Computed values

Q: What does PBEsol give for an ultrathin sheet of GeSe (biaxial strain ε_∥ = -3%)?
A: The E_vac − E_VBM is 3.85 eV.